First-principles data

With transition-state theory on rev-vdW-DF2//r²SCAN+rVV10, we obtain for the reaction Ru(C6H6)(chd) → C12H13Ru* + H* (by C-H scission; Ru(C6H6)(chd) = (benzene)(1,3-cyclohexadiene)ruthenium) at a full inhibitor layer of acetic acid (bound by AcOH → C2H3O2* + ½ H2; 7.6 per nm²) on bare Ru(0001) (1.57 nm² cell, gas at 10 Pa) (remark: not checked against measurements; from a constrained structure, not a true saddle; the final products' energy is unknown; the inhibitors move aside, over an unknown barrier; with estimated vibrations) a log10 of the net rate per site in s⁻¹ at 150 °C, ignoring competing reactions of -78.8, a log10 of the net rate per site in s⁻¹ at 250 °C, ignoring competing reactions of -64.0 and a log10 of the net rate per site in s⁻¹ at 350 °C, ignoring competing reactions of -53.8. With transition-state theory on rev-vdW-DF2//r²SCAN+rVV10, we obtain for the reaction O-H* + Hf(MeCp)2Me(OMe) → O-Hf(MeCp)2(OMe)* + CH4 (Hf(MeCp)2Me(OMe) = methoxo(methyl)bis(methylcyclopentadienyl)hafnium) at a full inhibitor layer of trimethoxy(propyl)silane (bound by Si(nPr)(OMe)3 + H* → SiC5H13O2* + CH4O; 2.8 per nm²), less one molecule per cell, on amorphous SiO2 surface bearing 4.1 OH groups per nm² (1.45 nm² cell, gas at 10 Pa) (remark: not checked against measurements; a spectator ligand has slipped on or left its metal; an unconfirmed saddle; one patch of a glass that a learned potential made; the separated products may be too high; the slab has a lower form; with estimated vibrations) a log10 of the net rate per site in s⁻¹ at 150 °C, ignoring competing reactions of -7.8, a log10 of the net rate per site in s⁻¹ at 250 °C, ignoring competing reactions of -6.9 and a log10 of the net rate per site in s⁻¹ at 350 °C, ignoring competing reactions of -6.2. Calculations on the reaction AsH3 → AsH2* + H* (with the H going to the surface's O) on amorphous Al2O3 surface bearing 7.2 OH groups per nm² (1.11 nm² cell, gas at 10 Pa) with transition-state theory on optB88-vdW//r²SCAN+rVV10 (remark: r2SCAN+rVV10 missed its lab check on sticking probabilities; a lower path may exist; one patch of a glass that a learned potential made; the product can fall back, so it assumes a further step that takes 1 s; the slab has a lower form) yield a log10 of the net rate per site in s⁻¹ at 150 °C, ignoring competing reactions of -12.9, a log10 of the net rate per site in s⁻¹ at 250 °C, ignoring competing reactions of -12.6, a log10 of the net rate per site in s⁻¹ at 350 °C, ignoring competing reactions of -12.3 and a log10 of the net rate per site in s⁻¹ at 450 °C, ignoring competing reactions of -12.1. With transition-state theory on optB88-vdW//r²SCAN+rVV10, we obtain for the reaction Hf(NMe2)4 → HfC8H24N4(H)* (in which the surface's O-H bond parts, with what it took from the surface in brackets; Hf(NMe2)4 = tetrakis(dimethylamido)hafnium) at a full inhibitor layer of methanethiol (bound by MeSH + OH* → CH3S* + H2O; 3.3 per nm²), less one molecule per cell, on amorphous HfO2 with 6.7 OH per nm² (1.19 nm² cell, gas at 10 Pa) (remark: not checked against measurements; one patch of a glass that a learned potential made; the product can fall back, so it assumes a further step that takes 1 s; with estimated vibrations) a log10 of the net rate per site in s⁻¹ at 150 °C, ignoring competing reactions of 1.4, a log10 of the net rate per site in s⁻¹ at 250 °C, ignoring competing reactions of -2.9 and a log10 of the net rate per site in s⁻¹ at 350 °C, ignoring competing reactions of -5.7. With transition-state theory on r²SCAN+rVV10, we obtain for the reaction C6H9* + H2 → hexyne + H* at a full inhibitor layer of 3-hexyne (bound by hexyne → C6H9* + ½ H2; 3.3 per nm²) on clean molybdenum (110) surface (1.54 nm² cell, gas at 10 Pa) (remark: this method missed its lab check on layers' densities and losses; a lower path may exist; the loss may only thin the layer; the reference surface relaxed to a lower form; the saddle covers only part of the step; the saddle may be that of another motion; the top comes before the co-reactant splits) a log10 of the net rate per site in s⁻¹ at 150 °C, ignoring competing reactions of -17.2, a log10 of the net rate per site in s⁻¹ at 250 °C, ignoring competing reactions of -10.1, a log10 of the net rate per site in s⁻¹ at 350 °C, ignoring competing reactions of -6.4 and a log10 of the net rate per site in s⁻¹ at 450 °C, ignoring competing reactions of -4.3. With transition-state theory on optB88-vdW//r²SCAN+rVV10, we obtain for the reaction [C2H3O2]* + HfCp2Me2 → Me* + [C2H3O2]Hf(C5H5)2Me (HfCp2Me2 = bis(cyclopentadienyl)dimethylhafnium) at a full inhibitor layer of acetic acid (bound by AcOH + NH2* → C2H3O2* + NH3; 4.3 per nm²), less one molecule per cell, on amorphous Si3N4 surface with 4.3 NH2 nm⁻² and 4.3 NH nm⁻² (1.16 nm² cell, gas at 10 Pa) (remark: not checked against measurements; its edge-sharing tetrahedra may be unusually reactive; one patch of a glass that a learned potential made; the slab has a lower form; with estimated vibrations) a log10 of the net rate per site in s⁻¹ at 150 °C, ignoring competing reactions of -16.4, a log10 of the net rate per site in s⁻¹ at 250 °C, ignoring competing reactions of -13.9 and a log10 of the net rate per site in s⁻¹ at 350 °C, ignoring competing reactions of -12.2. Calculations on the reaction HfCl4 → HfCl3* + Cl* at a full inhibitor layer of iodoethane (bound by EtI → C2H4* + I* + ½ H2; 2.7 per nm²) on bare W(110) (1.48 nm² cell, gas at 10 Pa) with transition-state theory on r²SCAN+rVV10 (remark: not checked against measurements; no saddle was found; the inhibitors move aside, over an unknown barrier; the product can fall back, so it assumes a further step that takes 1 s; the products lie above the transition state; with estimated vibrations) yield a log10 of the net rate per site in s⁻¹ at 150 °C, ignoring competing reactions of -13.3, a log10 of the net rate per site in s⁻¹ at 250 °C, ignoring competing reactions of -13.4 and a log10 of the net rate per site in s⁻¹ at 350 °C, ignoring competing reactions of -13.5. Calculations on the reaction CoCp2 → Co(C5H5)* + C5H5* (CoCp2 = bis(cyclopentadienyl)cobalt) at a full inhibitor layer of aniline (bound by aniline → C6H6N* + ½ H2; 5.4 per nm²) on clean copper (111) surface (1.48 nm² cell, gas at 10 Pa) with transition-state theory on optB88-vdW//r²SCAN+rVV10 (remark: not checked against measurements; a surface atom is drawn up, over an unknown barrier; from a constrained structure, not a true saddle; the final products' energy is unknown; with estimated vibrations) yield a log10 of the net rate per site in s⁻¹ at 150 °C, ignoring competing reactions of -35.8, a log10 of the net rate per site in s⁻¹ at 250 °C, ignoring competing reactions of -29.0 and a log10 of the net rate per site in s⁻¹ at 350 °C, ignoring competing reactions of -24.3.